Calculated properties

| Crystal | System | Method | Remark | Result |
|---|---|---|---|---|
| gas-phase reaction Sn(NEt2)4 → Sn(NHEt)(NEt2)3 + C2H4 | - | ωB97M(2)//PBE0-D3(BJ) | not checked against measurements | reaction enthalpy ΔH_r at T = 298 K 74.8 kJ/mol |
| the gas-phase ligand exchange SiH2I2 + SiH2Cl2 → SiH2ClI + SiH2ClI | - | CCSD(T)//ωB97X-D3(BJ) | not checked against measurements | enthalpy change of the reaction at 298 K 4.3 kJ/mol |
| InF2 + CH3F abstraction channel of the gas-phase InF3 + CH3 reaction | - | r2SCAN-D4//ωB97X-D3(BJ) | - | enthalpy change of the reaction at 298 K -31.2 kJ/mol |
| gas-phase ligand-exchange reaction SiHCl3 + SiH3N(CH3)2 → SiHCl2N(CH3)2 + SiH3Cl | - | ωB97M-V//ωB97X-D3(BJ) | not checked against measurements | enthalpy change of the reaction at 298 K -25.6 kJ/mol; molar Gibbs energy change on reaction at 100 °C and a pressure of 1 bar -25.0 kJ/mol; molar Gibbs energy change on reaction at 200 °C and a pressure of 1 bar -24.4 kJ/mol; molar Gibbs energy change on reaction at 300 °C and a pressure of 1 bar -23.6 kJ/mol; molar Gibbs energy change on reaction at 400 °C and a pressure of 1 bar -22.8 kJ/mol |
| gas-phase reaction HMe-amd → CH3NHC(CH3)N + CH3 | HMe-amd: N,N'-dimethylacetamidine | ωB97M(2)//PBE0-D3(BJ) | - | reaction enthalpy Δ_rH at T = 298 K 328.0 kJ/mol |
| gas-phase reaction Mo((CH3)3CN)2(N(CH3)2)2 → Mo((CH3)3CN)2(CH3NCH2) + HN(CH3)2 | - | ωB97M(2)//PBE0-D3(BJ) | not checked against measurements | reaction enthalpy Δ_rH at T = 298 K 214.8 kJ/mol |
| gas-phase oxidative addition of Si2H6 to RuCl2(CO)2 to form Ru(SiH3)2Cl2(CO)2 | - | r2SCAN-D4//ωB97X-D3(BJ) | the same calculation in ωB97M-V missed its lab check on transition metals' reaction enthalpies; a species has a lower, rearranged form; the path may end in a higher isomer of the product; a species is a high-lying triplet, not what would really form | enthalpy change of the reaction at 298 K 29.5 kJ/mol |
| gas-phase reaction HfBr4 → HfBr3 + Br | - | RPBE//PBE0-D3(BJ) | not checked against measurements | reaction enthalpy Δ_rH at T = 298 K 402.1 kJ/mol |
| gas-phase reaction SeH(vinyl) → SeH2 + C2H2 | - | ωB97M(2)//PBE0-D3(BJ) | not checked against measurements | reaction enthalpy ΔH_r at T = 298 K 131.1 kJ/mol |
| TiF4 + Si2Cl6 → Ti(SiCl3)F3 + SiCl3F (silylation, gas phase) | - | PBE0-D3(BJ)//ωB97X-D3(BJ) | not checked against measurements | enthalpy change of the reaction at 298 K 58.0 kJ/mol |
| gas-phase reaction OCHNCO → NCHO + CO | - | RPBE//PBE0-D3(BJ) | not checked against measurements | reaction enthalpy Δ_rH at T = 298 K 363.3 kJ/mol |
| gas-phase reaction Mo(NtBu)2(Me-amd)2 + NH3 → Mo(NtBu)2(NH2)(Me-amd) + HMe-amd | Me-amd: N,N'-dimethylacetamidinato | ωB97M(2)//PBE0-D3(BJ) | not checked against measurements | reaction enthalpy ΔH_r at T = 298 K 55.1 kJ/mol |
| gas-phase reaction SiH3Cl + NH3 → SiH3(NH2) + HCl | - | ωB97M(2)//PBE0-D3(BJ) | - | reaction enthalpy ΔH_r at T = 298 K 42.9 kJ/mol |
| the gas-phase reaction Al(C2H5)2F → Al(C2H5)F + C2H5 | - | ωB97M(2)//PBE0-D3(BJ) | not checked against measurements | reaction enthalpy Δ_rH at T = 298 K 325.1 kJ/mol |
| the gas-phase reaction SiH3(NCO) → SiH2 + HNCO | - | CCSD(T)//PBE0-D3(BJ) | not checked against measurements | reaction enthalpy ΔH_r at T = 298 K 307.1 kJ/mol |
| the gas-phase reaction ZrCp(NMe2)3 → ZrCpH(NMe2)2 + MeN=CH2 | - | ωB97M(2)//PBE0-D3(BJ) | not checked against measurements | reaction enthalpy ΔH_r at T = 298 K 179.6 kJ/mol |
| formation of Nb(SiH2CH3)(CH3)2Cl2 from Nb(CH3)3Cl2 and SiH2 via gas-phase insertion | - | r2SCAN-D4//ωB97X-D3(BJ) | the same calculation in ωB97M-V missed its lab check on transition metals' reaction enthalpies | enthalpy change of the reaction at 298 K -250.6 kJ/mol |
| protolytic elimination of HBr from ScBr3 + CH3OH to form Sc(CH3O)Br2 in the gas phase | - | r2SCAN-D4//ωB97X-D3(BJ) | the same calculation in ωB97M-V missed its lab check on transition metals' reaction enthalpies | enthalpy change of the reaction at 298 K 8.3 kJ/mol |
| the gas-phase protolysis AlF3 + HI → AlF2I + HF | - | PW6B95-D3(BJ)//ωB97X-D3(BJ) | - | enthalpy change of the reaction at 298 K 35.0 kJ/mol |
| gas-phase reaction CH3C(CH2)NC(CH3)NC(CH3)CH3 → CH3C(CH2)NCCH3 + CH3C(CH3)N | - | PBE0-D3(BJ) | not checked against measurements | reaction enthalpy Δ_rH at T = 298 K 325.9 kJ/mol; ΔS_rxn (298 K, 1 bar) 195 J/(mol K) |
| gas-phase reaction W(OiPr)6 + H2O → W(OH)(OiPr)5 + iPrOH | - | PBE0-D3(BJ) | not checked against measurements | reaction enthalpy ΔH_r at T = 298 K 19.9 kJ/mol; ΔS_rxn at 298 K and 1 bar 62 J/(mol K) |
| the gas-phase ligand exchange SnCl4 + SiH2Cl2 → SnHCl3 + SiHCl3 | - | PBE0-D3(BJ)//ωB97X-D3(BJ) | not checked against measurements | enthalpy change of the reaction at 298 K -25.6 kJ/mol |
| gas-phase reaction Zr(NHMe)(NMe2)3 → ZrH(NMe2)3 + HN=CH2 | - | r2SCAN-D4//PBE0-D3(BJ) | not checked against measurements | reaction enthalpy ΔH_r at T = 298 K 202.0 kJ/mol |
| the gas-phase reaction Ta(CH3)3Cl2 → Ta(CH2)(CH3)Cl2 + CH4 | - | ωB97M(2)//PBE0-D3(BJ) | not checked against measurements | reaction enthalpy Δ_rH at T = 298 K 53.4 kJ/mol |
| gas-phase reaction CoI2 → Co + I2 | - | optB88-vdW//PBE0-D3(BJ) | not checked against measurements; spin-orbit coupling is treated only roughly | reaction enthalpy Δ_rH at T = 298 K 385.9 kJ/mol |
| gas-phase reaction CH3C(O)OH + Si(O)(OSiH3)3 → CH2C(O)OH + Si(OH)(OSiH3)3 | second reactant: a molecular model of a non-bridging oxygen, which is an Si-O radical; surface modeled: silica | CCSD(T)//ωB97X-D3(BJ) | not checked against measurements | enthalpy change of the reaction at 298 K -103.0 kJ/mol |
| bimolecular gas-phase abstraction step H + MoO2Cl2 → MoO2Cl + HCl | - | PBE0-D3(BJ)//ωB97X-D3(BJ) | the same calculation in ωB97M-V missed its lab check on transition metals' reaction enthalpies | enthalpy change of the reaction at 298 K -11.1 kJ/mol |
| gas-phase reaction Al(CH3CH(CH3)O)(CH3)2 + Si(O)(OSiH3)3 → Al(CH3CH(CH2)O)(CH3)2 + Si(OH)(OSiH3)3 | second reactant: a molecular model of a non-bridging oxygen, which is an Si-O radical; surface modeled: silica | CCSD(T)//ωB97X-D3(BJ) | not checked against measurements; the pair has a much lower bound form, so the molecule may stay on the site instead | enthalpy change of the reaction at 298 K -85.6 kJ/mol |
| the gas-phase reaction SiH2Me2 + HF → SiH2MeF + CH4 | - | PBE0-D3(BJ) | - | reaction enthalpy ΔH_r at T = 298 K -128.2 kJ/mol; ΔS_rxn at 298 K and 1 bar 2 J/(mol K) |
| gas-phase reaction LaI3 + NH3 → LaI2(NH2) + HI | - | r2SCAN-D4//PBE0-D3(BJ) | not checked against measurements | reaction enthalpy ΔH_r at T = 298 K 107.2 kJ/mol |
| the gas-phase reaction Nb(NMe2)5 → NbH(NMe2)4 + MeN=CH2 | - | CCSD(T)//PBE0-D3(BJ) | not checked against measurements | reaction enthalpy ΔH_r at T = 298 K 158.1 kJ/mol |
| gas-phase ligand exchange Rh(acac)(cod) + AlH3 → RhH(cod) + AlH2(acac) | acac: acetylacetonate, cod: 1,5-cyclooctadiene | PW6B95-D3(BJ)//ωB97X-D3(BJ) | not checked against measurements | enthalpy change of the reaction at 298 K -83.6 kJ/mol |